DFT results

Calculations on the (100) RhPt$_2$B surface in Pmmn, #59 (5.6 Å thick) with HSE12s (remark: doubtful: it includes the strain energy of another functional's geometry) yield a surface energy of 1.90 J/m2.

With DFT-LDA, we obtain for the (010) Pb$_2$FeBiO$_6$ surface in C2/m, #12 (5.7 Å thick) (remark: not the ground state; doubtful: it includes the strain energy of another functional's geometry) a surface energy of 0.74 J/m2.

Calculations on the (11-20) Sc$_2$CS surface in P6$_3$/mmc, #194 (3.4 Å thick) with r2SCAN+rVV10 yield a surface energy of 1.54 J/m2.

With BEEF-vdW, we obtain for the (110) Pd$_4$Cu$_5$ surface in I4/mmm, #139 (22.6 Å thick) (remark: doubtful: it includes the strain energy of another functional's geometry) a surface energy of 1.38 J/m2.

Calculations on the (100) surface of CuHgSI in Pna21 (10.6 Å film) with HSE06 hybrid DFT yield a surface energy of 0.10 J/m2.

With PET-OMAD-S (machine-learned potential), we obtain for the (100) TiRuAgAl surface in I-4m2, #119 (7.5 Å thick) a surface energy of 1.81 J/m2.

With SevenNet-0 (machine-learned potential), we obtain for the (001) Ba$_4$In$_2$O surface in I4$_1$/amd, #141 (7.6 Å thick) a surface energy of 0.20 J/m2.

Calculations on the (010) Zr$_3$S surface in Cmcm, #63 (10.0 Å thick) with HSE06 hybrid DFT (remark: doubtful: it includes the strain energy of another functional's geometry) yield a surface energy of 1.91 J/m2.